Crystal & System & Method & Remark & Result \\
\hline
reaction Ru(EtCp)(dmpd)* + O* → Ru(cyclo[C(CH2CH3)CCHCHCH])(dmpd)* + OH* on Ru(10-15) & dmpd: 2,4-dimethylpentadienyl & optB88-vdW//rev-vdW-DF2 & this method puts whole depositions too far uphill & reaction energy (each species adsorbed separately) -0.98 eV \\
the reaction Hf(N(CH3)2)4(NH)* → Hf(N(CH3)2)4* + NH* on Hf/N-terminated HfN(100) & - & rev-vdW-DF2 & this method puts whole depositions too far uphill; the program warned about an electronic state & reaction energy (each species adsorbed separately) 1.81 eV \\
clean W(110) surface & C atom (in C10H10Hf; bonded to H and 2 C, and to 2 W of the surface; one of 2 alike) of reacted HfCp2Me2 (split into C10H10Hf (on W) and 2 × CH3 (on W)), 0.88 nm⁻² coverage & RPBE ΔSCF on r²SCAN+rVV10 geometries & its lab check passed, but had no case like this; other products may be lower & core-level C 1s binding energy (from the Fermi level, calibrated to one measured line) 284.55 eV \\
CH3C(CH2)CH3 adsorbed on Al/Co-terminated CoAl(110) & - & optB88-vdW//rev-vdW-DF2 & the same calculation in rev-vdW-DF2 missed its lab check & adsorption energy (negative if bound) -1.10 eV; formation energy (against CH4(g) and H2(g)) 2.17 eV \\
breaking of the silicon–germanium bond of Si(GeH$_{3}$)(OH)$_{2}$-GeH$_{3}$, a cluster mimicking SiGe, by the F⁻ anion with the NH$_{4}$⁺ cation in water & 3 additional explicit water molecules, 1 M preassociated etchant, associative pathway & LC-ωPBE-D3(BJ)/SMD//B3LYP-D4 & this method missed its lab check & Gibbs energy of the reactant complex relative to the separated reactants (25 °C) 9.1 kJ/mol; Gibbs energy of the first transition state relative to the separated reactants (Si-F forms, 25 °C) 45.3 kJ/mol; Gibbs energy of the first intermediate relative to the separated reactants (adduct, 25 °C) 28.9 kJ/mol; Gibbs energy of the second transition state relative to the separated reactants (Si-Ge breaks, 25 °C) 53.9 kJ/mol; Gibbs energy of the second intermediate relative to the separated reactants (with the bond broken and a new group on the center, 25 °C) 37.8 kJ/mol; Gibbs energy of the third transition state relative to the separated reactants (H transfer, 25 °C) 36.6 kJ/mol \\
gaseous MoHI3 & - & ωB97M-V//PBE0-D3(BJ) & - & ground-state spin multiplicity 3 \\
[Co(C$_{2}$H$_{3}$N$_{3}$)(H$_{2}$O)$_{5}$]²⁺(aq) & octahedral, quartet, ligand bound by 1 ring N, protonated at ring N; ligand, in any protonation state: 1,2,3-triazole & ωB97M-V/SMD//B3LYP-D4 with no outer waters & - & HOMO energy -10.374 eV; LUMO energy (may be a diffuse state) 0.444 eV; continuum solvation energy -812.7 kJ/mol; dipole moment (about the center of mass) 4.47 D \\
bare a-HfO$_{2}$ & HfCl4 adsorbed on a full inhibitor layer of (dimethylamino)trimethylsilane (bound by SiMe3(NMe2) → SiC3H9* + C2H6N*; 0.8 per nm²), 1.19 nm² surface unit cell & rev-vdW-DF2//r²SCAN+rVV10 & not checked against measurements; one patch of a glass that a learned potential made & molecular adsorption energy (negative if bound) -2.61 eV \\